{"compound": "clean β-Si3N4(0001) slab", "system": "surface Si atom (bonded to 3 N, and to N of the adsorbate; 0.2 Å below the adsorbate-free surface's top heavy atom; one of 3 alike) beside intact adsorbed Hf(NEtMe)4, adsorbate coverage of 0.67 per nm²", "method": "r2SCAN+rVV10", "remark": "the surface is metastable, as it has a lower form; partly dissociated, with a bond stretched by over 18%", "shortest bond length Si-N [Å]": 1.70, "longest bond length Si-N [Å]": 1.79, "bond length Si-N (to the adsorbate) [Å]": 1.79}